At the DFT (r2SCAN) level, BaPt2Bi in P63/mmc shows a magnetic moment of 0.00 μ_B/atom. According to DFT (r2SCAN), K2Na3TlO4 in Ibam has a magnetic moment of 0.00 μ_B/atom. According to r2SCAN+U, Co2(AsO4)Cl in P2_1/m, no. 11 has a magnetic moment of 0.00 μ_B/atom. According to r2SCAN+U, K2Ti2O5 in C2/c has a magnetic moment of 0.00 μ_B/atom. According to DFT (r2SCAN), BaLaScTcO6 in R3, no. 146 has a magnetic moment of 0.00 μ_B/atom. According to r2SCAN+U+rVV10, NiClF in P3m1, no. 156 (remark: the magnetic order is undecided) has a magnetic moment of 0.00 μ_B/atom. According to DFT-PBE, Sc2MgMo3 in P6_3/mmc, no. 194 has a magnetic moment of 0.00 μ_B/atom. According to DFT-PBE, Ni4CuB4 in Immm, no. 71 has a magnetic moment of 0.00 μ_B/atom. At the DFT (r2SCAN) level, Li2Fe5S8 in P2 shows a magnetic moment of 0.00 μ_B/atom. According to r2SCAN+U, CeY2ScO6 in P-1, no. 2 (remark: the magnetic order is undecided) has a magnetic moment of 0.10 μ_B/atom. According to DFT (r2SCAN), Zr2FeH2 in I4/mmm, no. 139 has a magnetic moment of 0.00 μ_B/atom. At the DFT (r2SCAN) level, LiLaP2 in P2_1/m, no. 11 shows a magnetic moment of 0.00 μ_B/atom.